DFT results

Within RPBE, NH2 adsorbed on the clean Ni(100) surface (intact molecule, surface coverage 1.04 nm^-2) is found to have a shortest bond from adsorbate N to surface Ni of 1.93 Å.